First-principles data

crystal & symmetry & system & functional & result \\
\hline
AsS(010) slab & Pbcn, #60 & - & r²SCAN+D4 & surface energy 0.20 J/m2 \\
Nb3Be2B4 & Cmmm & (061) surface & r2SCAN meta-GGA & work function 4.50 eV \\
Li3Ga7(10-14) slab & R-3m, #166 & - & r2SCAN meta-GGA & surface energy 0.38 J/m2 \\
Pb2LuTaO6 & I4/m, #87 & - & HSE06 hybrid DFT & volume 14.0 Å³/atom \\
Sb2Se & P-3m1, #164 & - & r²SCAN+D4 & energy of formation -0.14 eV/atom \\
NiPdSi2(001) slab & P2_1/m, #11 & without spin polarization & r2SCAN meta-GGA & work function 4.59 eV \\
Sr2HfO4 & P4_2/ncm, #138 & substitutional scandium on the hafnium site (Sc_Hf) & the study of a defect (r²SCAN, along one configuration coordinate) & width of the defect's emission band at half its height, at 300 K 0.63 eV; defect's Huang-Rhys factor 21.8 \\
Ca2Zn6Si3 & P-62m, #189 & - & r2SCAN meta-GGA & density 4.68 g/cm³; energy above competing phases 6 meV/atom; cohesive energy 2.78 eV/atom; states at Fermi level 0.19 per eV per atom \\
CeGa2Al2(001) slab & I4/mmm, #139 & - & r2SCAN meta-GGA & surface energy 1.07 J/m2 \\
YGa & R-3m, #166 & - & r²SCAN+rVV10 & shear modulus 34 GPa; Young's modulus 83.3 GPa \\
La2SnO5 & Pnma & - & r2SCAN meta-GGA & shear modulus 52 GPa; Young's modulus 138 GPa \\
MnSn2I6 & P-31m, #162 & - & r²SCAN+U+rVV10 & net moment 0.00 μB/atom \\